At the PBEsol level, In at the Zn position (In(Zn)) in MgTiZn2 (P4/mmm, #123) (1 in 16) shows a substitutional energy of 0.17 eV.
According to PBEsol, Ag2HgGeS2Te2 (C2, #5) has a formation energy of -0.13 eV atom⁻¹.
According to PBEsol, Rb2In2As2O (C2/m, #12) has a formation energy of -0.75 eV atom⁻¹.
At the PBEsol level, Sr6MgAg (I4/mmm) shows a lowest optical phonon frequency at Γ (imaginary shown as negative) of 40.42 cm⁻¹.